{"formula": "near-interface O vacancy with 2 N substituted for 2 O beside it, for amorphous SiO2 on amorphous InGaZnO4", "case": "within non-crystalline InGaZnO4, 0.8 Å from interface no. 1", "xc": "hybrid DFT (HSE06)", "remark": "one site in one model", "total spin magnetic moment (q = +4) [μB]": 0.00}
{"formula": "gaseous trimethoxoaluminium (Al(OMe)3)", "case": "Al atom (bonded to 3 O), molecule in isolation", "xc": "r2SCAN on r2SCAN+rVV10 geometries", "ground-state Bader charge of Al [e]": 2.44, "Bader atomic charge q(Al) in the core-hole final state, hole charge counted [e]": 2.84}
{"formula": "a-InGaZnO4 at a low density of 5.53 g/cm³", "case": "Ga atom (bonded to 4 O at 1.84 to 1.85 Å), pristine structure from quench run 3", "xc": "LAK on r2SCAN geometries", "remark": "such values missed their lab check; a learned potential made the glass", "⁷¹Ga QCC (C_Q) [MHz]": 12.2}
{"formula": "a free-standing (100) film of 8 cation layers cut from rock salt (Fm-3m) MgO", "case": "bare", "xc": "r2SCAN on r2SCAN+rVV10 geometries", "remark": "not checked against measurements", "specific surface energy (mean of both faces) [J/m²]": 1.10, "energy relative to the bulk rock salt (Fm-3m) phase [meV per cation]": 150.0, "vacuum-level difference ΔE_vac between the two sides (absolute value) [eV]": 0.00}
{"formula": "β-Si3N4(0001) (OH: 6.0 nm⁻², NH: 6.0 nm⁻²)", "case": "etch step (*N)2(*NH)SiF + HF(g) + NH3(g) → (*N)(*NH)SiF2 + *NH + NH3(g) (HF breaking the Si-N back bond (to *N), with NH3 as the proton's relay), 1.50 nm² slab model", "xc": "r2SCAN+rVV10", "remark": "the surface is metastable, as it has a lower form", "zero-point contribution to the activation barrier measured from the adsorbed reactant [eV]": -0.01, "ΔZPE (separated reactants → TS) [eV]": 0.14, "zero-point vibrational energy (ZPVE) correction to the coadsorption energy of the two unreacted molecules [eV]": 0.15, "ZPE(separated products) − ZPE(separated reactants) [eV]": 0.11}
{"formula": "3C-SiC", "sg": "F-43m", "case": "interstitial O, neutral", "xc": "r2SCAN + T-matrix and Boltzmann transport", "remark": "this method missed its lab check; rough, as an atom is too loosely held to be harmonic", "defect concentration at which κ_latt(300 K) is 10% below its defect-free value [cm^-3]": 7.1e+18, "defect concentration at which κ_latt(300 K) is 50% below its defect-free value [cm^-3]": 1.1e+20}
{"formula": "gas-phase dissociation AsH(CF3)⁺ (rearranged) → AsH⁺ + CF3", "xc": "ωB97M-V//ωB97X-D3(BJ)", "remark": "not checked against measurements", "0 K dissociation energy [eV]": 3.24}
{"formula": "gas-phase dissociation GaMe2(CH2Ph)⁻ → GaMe(CH2Ph)⁻ + CH3", "xc": "ωB97M-V//ωB97X-D3(BJ)", "remark": "not checked against measurements", "0 K dissociation energy [eV]": 1.99}
{"formula": "intermetallic Hf5Ir3", "sg": "P63/mcm", "case": "relaxed using the r2SCAN functional", "xc": "DFT (r2SCAN)", "a-axis ρ₀λ figure of merit in the constant-mean-free-path approximation [×10⁻¹⁶ Ω m²]": 29.1, "product of bulk resistivity and electron mean free path for current along c, with constant mean free path [×10⁻¹⁶ Ω m²]": 13.8, "ρ_0λ from the directionally averaged conductivity in the constant-mean-free-path approximation [×10⁻¹⁶ Ω m²]": 21.2}
{"formula": "B(NMe2)3 adsorbed on hydroxylated α-Al2O3(0001), with 15.3 bridging OH per nm²", "case": "coverage 0.73 × 10¹⁴ cm⁻², molecular state", "xc": "RPBE-D3//r2SCAN+rVV10", "remark": "not checked against measurements", "adsorption energy (negative if bound) [eV]": -0.79}
{"formula": "isolated neutral He–V diatomic system", "case": "ΔE = E_pair − ΣE_atom, lowest electronic state identified", "xc": "scalar-relativistic LDA", "remark": "not checked against measurements", "interaction energy ΔE_int at 0.6 Å [eV]": 74.13, "interaction energy ΔE_int at 0.7 Å [eV]": 46.18, "interaction energy ΔE_int at 0.8 Å [eV]": 29.51, "interaction energy ΔE_int at 0.9 Å [eV]": 18.70, "interaction energy ΔE_int at 1 Å [eV]": 11.69, "interaction energy ΔE_int at 1.1 Å [eV]": 7.025}
{"formula": "aqueous cleavage of the Si-O bond of Si(OH)-O at a corner of the prism Si6O9, on the edge between its two triangles, whose other corners bear H (a cluster model of SiO2) by H3PO4", "case": "plus 3 explicit H2O, etchant conc. 1 M, proceeding associatively", "xc": "ωB97M-V/SMD//B3LYP-D4", "remark": "this method missed its lab check", "free energy of the pre-reaction complex with respect to the isolated reactants at 25 °C [kJ/mol]": 18.0, "first transition-state free energy referenced to the reactants at infinite separation (silicon–oxygen bond formation, 25 °C) [kJ/mol]": 53.1, "Gibbs free energy of the intermediate (adduct) relative to the separated reactants at 25 °C [kJ/mol]": 44.6, "free energy at 25 °C of the transition state TS2 for Si–O cleavage with 2-fold H transfer relative to the reactants at infinite separation [kJ/mol]": 86.8, "Gibbs free energy of the product complex relative to the separated reactants at 25 °C [kJ/mol]": 27.1}
{"formula": "amorphous SiO2 surface at a coverage of 4.1 OH per nm²", "case": "F atom (bonded to Si of the surface) of reacted F2 (split into F (on Si) and FHO (with OH from the slab, with no bond to the surface)), θ = 0.69 nm⁻²", "xc": "PBEsol ΔSCF on r2SCAN+rVV10 geometries", "remark": "not checked against measurements; one small patch, and a learned potential made the glass; the surface is metastable, as it has a lower form; other products may be lower", "F 1s BE shift (reference: F attached to F in F2 vapor) [eV]": -4.46}
{"formula": "gaseous AlHBr2", "case": "10 Pa diluted in 100 Pa N2", "xc": "unimolecular rate theory on CCSD(T)//PBE0-D3(BJ)", "remark": "the same calculation in ωB97M-V missed its lab check on main-group rates", "log10 of the summed rate of all one-step unimolecular decomposition pathways in s⁻¹ at 100 °C": -25.5, "log10 of the summed rate of all one-step unimolecular decomposition pathways in s⁻¹ at 200 °C": -17.7, "log10 of the summed rate of all one-step unimolecular decomposition pathways in s⁻¹ at 300 °C": -12.6, "log10 of the summed rate of all one-step unimolecular decomposition pathways in s⁻¹ at 400 °C": -9.1, "onset temperature of one-step unimolecular decomposition, criterion k_tot = 0.01 s⁻¹ [°C]": 790}
{"formula": "α-AlF3(01-12) + 1 AlF3", "case": "reaction Al(HCOO)2* + F* + HCOOH(g) → Al(HCOO)3* + HF(g) at the added Al atom (originally bonded to 5 F), A = 1.92 nm² per surface cell", "xc": "RPBE//r2SCAN+rVV10", "remark": "not checked against measurements; a state may be metastable", "energy of reaction for ligand uptake [eV]": 0.59}
{"formula": "intermetallic Ru2Al3", "sg": "I4/mmm", "case": "randomly distributed Ru vacancies, c = 12.0/100 per lattice site, or 30% relative to Ru sites only", "xc": "DFT (PBEsol)", "shortest Ru–Ru distance [Å]": 2.83, "shortest Ru–Al distance [Å]": 2.40, "shortest Al–Al distance [Å]": 2.56}